Simulation summary

monoclinic KNaCu2Te2 (space group C2/m, no. 12) by DD-r²SCANH => calculated band gap 1.87 eV
wurtzite indium antimonide, -0.75% [0001] uniaxial strain by DFT-LDA => energy relative to the unstrained cell 0.456 meV/atom, uniaxial stress, positive in tension -0.620 GPa
Cd2HgZn3Se6 (space group P3m1) by DFT (PBEsol) => calculated band gap 0.21 eV
cubic ScZr3O (space group Pm-3m, no. 221) by MACE-MPA-0 (machine-learned potential) (remark: without LO-TO splitting) => highest zone-center phonon frequency 375 cm⁻¹
TaMoN (space group P4/nmm) by WC => density of states within about 0.2 eV of the Fermi level 0.265 states/eV per atom
NiCu3 (space group Cmmm) by r2SCAN meta-GGA => electron-phonon coupling constant λ 0.095, electrons' mean free path at 300 K 30.65 nm
monoclinic Rb2SrSnPbSe4 (space group Cm, no. 8) by DFT (PBEsol) => mean electron effective mass 0.31 electron masses
orthorhombic AlBN2 (space group Pmc2_1, no. 26), (001) biaxial strain, ε = -0.5% by r2SCAN meta-GGA => energy relative to the unstrained cell 0.885 meV/atom, mean in-plane stress, positive in tension -3.052 GPa